{"formula": "pyroxene SrCoGe2O6", "xc": "r2SCAN+U", "calculated lowest direct bandgap [eV]": 2.77}
{"formula": "CaY2BeO5", "sg": "Pnma, orthorhombic", "xc": "r²SCAN", "crystal density [g/cc]": 5.08, "energy above the convex hull of competing phases [meV per atom]": 97, "cohesive energy (E_coh) [eV per atom]": 6.58}